Computed values

At the SevenNet-0 (machine-learned potential) level, an In atom occupying a Ga lattice site (In_{Ga}) in AlGa₂As₃ (Imm2) (substituted fraction x = 1/10) shows a substitution energy of 0.31 eV.

According to PBEsol, SnNi₃(0001) (P6₃/mmc) (film thickness 6.3 Å) (remark: doubtful) has a density of states within about 0.2 eV of the Fermi level of 1.059 states/eV per atom.